{"formula": "SbLaO3", "sg": "R3m", "xc": "HISS", "atomic volume [A^3/atom]": 21}